First-principles data

GaN, H interstitial defect next to Ga-site B, charge +1, Cs symmetry, local vibrational mode: the 10th highest of 13, mostly of atoms other than the defect's H and B, in a phonon gap | r²SCAN (remark: its lab check passed, but had no case like this) | change in harmonic vibrational frequency upon ¹⁵N labeling of one ¹⁴N located 1.52 Å from the B of the defect -7.5 1/cm
reaction Ti(CH3CH(CH3)O)2* → Ti(CH3CH(CH3)O)* + CH3CH(CH3)O* on Si-terminated C49-TiSi2(021) (axes a < c < b) | harmonic transition-state theory on optB88-vdW//rev-vdW-DF2 (remark: the same calculation in rev-vdW-DF2 missed its lab check on barriers; the surface itself rearranges) | base-10 logarithm of the forward reaction rate constant in s⁻¹ at 200 °C 7.1 | base-10 logarithm of the forward reaction rate constant in s⁻¹ at 300 °C 8.2 | base-10 logarithm of the forward reaction rate constant in s⁻¹ at 400 °C 9.0